Calculated properties

CaNiIn₄ (space group No. 63) by r²SCAN + SOC (remark: not checked against measurements) → squared Drude plasma energy (along a) 35.2 eV², squared Drude plasma energy (along b) 17.2 eV², squared Drude plasma energy (along c) 23.6 eV²
Lu2Ni2In (space group Cmmm), with the a axis shorter than b by PBEsol (remark: not checked against measurements) → squared Drude plasma energy (along a) 29.6 eV², squared Drude plasma energy (along b) 8.73 eV², squared Drude plasma energy (along c) 26.7 eV²